## TiZr2S5Se (space group Cm), -2.25% biaxial strain in the (001) plane
vdW-DF-C09 results
computed smallest direct gap: 0.451 eV

## NaBaLaBr6 (space group P3), -1% biaxial strain in the (0001) plane
M08-HX results
computed smallest direct gap: 7.292 eV

## BaCu2TiS4 (space group I222), at 3 GPa
AM05 results
computed smallest direct gap: 0.531 eV

## Ti2Pt2InSb (space group I-42d)
DFT-PBEsol results
computed smallest direct gap: 0.738 eV

## KNaNb2O6 (space group Amm2)
DFT-PBEsol results
computed smallest direct gap: 2.299 eV

## In2TeSe (space group P-6m2)
evGW0@r²SCAN results
computed smallest direct gap: 0.935 eV

## Cs2CuRhF6 (space group Fm-3m)
LAK results
computed smallest direct gap: 0.894 eV

## K2LiYb3S6 (space group C2/m)
r²SCAN-L results
remark: 4f levels left out
computed smallest direct gap: 3.073 eV

## Tl2CdGeO4 (space group I-4)
DFT-HSE06 results
remark: doubtful: it relaxed to a cell whose proportions differ from the given one's by over 8%
computed smallest direct gap: 3.171 eV

## La4PdO7 (space group C2/m), -4.5% uniaxial strain along [100]
mBJ results
computed smallest direct gap: 1.645 eV

## AlCl3 (space group P21/c), at 8 GPa
rev-vdW-DF2 results
computed smallest direct gap: 4.216 eV

## Zr3PtS6Se2 (space group P3m1)
PBE0 results
computed smallest direct gap: 2.445 eV

## NaTaO3 (space group Cmmm)
DFT-r2SCAN results
computed smallest direct gap: 3.426 eV
measured: NaTaO3 (perovskite, Pnma): band gap 4.0 eV (approximate)

## MgLaNO (space group Pca21)
DFT-HSE06 results
computed smallest direct gap: 2.573 eV

## C2H2N6O4 (space group P21/c), at 4.5 GPa
BEEF-vdW results
computed smallest direct gap: 2.914 eV

## HfZr3S6Se2 (space group R-3m), on the lattice of TiZr3S6Se2
r²SCANh results
computed smallest direct gap: 0.792 eV